Calculated properties

Crystal & Space group & Case & Functional & Remark & Result \\
\hline
Ba2ZnN2 & I4/mmm & barium-site potassium, in the growth environment that most promotes this defect & r²SCAN with HSE06 band edges & further charges may be stable & ΔHf (EF = E_VBM + Eg/2) 1.58 eV \\
stannite Cu2CdSnS4 & I-42m & Cd on Cu's site, in the growth that favours it most & r²SCAN with HSE06 band edges & - & ΔHf (EF = E_VBM + Eg/2) 0.33 eV \\
Ca5Si2N6 & C2/m & silicon vacancy, Wyckoff site 4i, x = 0.33, y = 0, z = 0.43 & r²SCAN with HSE06 band edges & - & N_unpaired (q = +2) 0.00; N_unpaired (q = +1) 1; N_unpaired (q = 0) 0.00; N_unpaired (q = -3) 1; N_unpaired (q = -4) 0.00 \\
AgCuAl2Te4 & I-4 & tellurium interstitial & r²SCAN+rVV10 with HSE06 band edges & further charges may be stable & ZPL (e⁻ capture at q = +1) 1.79 eV; Franck–Condon relaxation energy on electron trapping by the +1 charge state 0.15 eV; average vibrational quantum for electron capture by a centre of charge +1 22 meV; classical energy barrier to non-radiative electron capture by the defect in charge state +1 4.43 eV; peak emission energy Eem for electron capture at charge +1 (if radiative) 1.64 eV; 300 K emission peak width (FWHM) for capture of a CBM electron by the +1 charge state 0.22 eV \\
Ni2Sc2O7 & Fd-3m & oxygen-site fluorine, at (0.34, 0.12, 0.12), Wyckoff 48f, μi from equilibrium with the crystal's decomposition phases & r²SCAN with HSE06 band edges & further charges may be stable & ΔHf (EF = E_VBM + Eg/2) 0.41 eV \\
GeSe1.25S0.75 & I-42d & random solid solution & r²SCAN+rVV10 & - & average nearest-neighbor distance d(Ge–Se) 2.36 Å; average nearest-neighbor distance d(Ge–S) 2.24 Å \\
Co2ZnGa & I4/mmm & (101) surface plane, Zn termination above Co & DFT (r2SCAN) & - & work function φ 4.3 eV \\
Zn3O(SO4)2 & P21/m & interstitial copper & r²SCAN with HSE06 band edges & - & N_unpaired (q = +2) 1; N_unpaired (q = +1) 0.00; N_unpaired (q = -1) 0.00 \\
YBiO4 & C2/c & (010) surface plane, 2 O termination above Y & DFT (r2SCAN) & - & outward relaxation of surface O atoms relative to the slab center -0.03 Å \\
YAgSn & P63mc & (10-10) surface, ending in AgSn over 2 Y & DFT (r2SCAN) & - & surface energy γ 1.4 J/m² \\
C8H7NdO9 & P-1 & (001) surface plane, O (out of HO) termination above O, a half layer of C, H, H (out of HO) and HO & r²SCAN+rVV10 & - & outward relaxation of surface O atoms relative to the slab center -0.06 Å \\
sinoite (Si2N2O) & - & pair made of a nitrogen vacancy and oxygen-site fluorine & PBE0 & F_O–v_N(0) can rearrange into a lower defect; F_O–v_N can rearrange into a lower defect & metastable (0/+) donor level above the valence band 2.52 eV \\